Computed values

crystal	case	theory	remark	transition-state energy relative to the separated reactants [eV]	activation barrier from the adsorbed state [eV]
amorphous Si₃N₄ with 4.3 NH₂ and 4.3 NH per 100 Å² of surface	reaction [C5H7O2]* + Ru(EtCp)2 → EtCp* + [C5H7O2]Ru(EtCp) (Ru(EtCp)2 = bis(ethylcyclopentadienyl)ruthenium) at a full inhibitor layer of acetylacetone (enol) (bound by Hacac + NH2* → C5H7O2* + NH3; 3.4 per nm²), 1.16 nm² periodic slab model	optB88-vdW//r2SCAN+rVV10	not checked against measurements; from a constrained structure, not a true saddle; its edge-sharing tetrahedra may be unusually reactive; one patch of a glass that a learned potential made; the slab has a lower form	6.60	7.56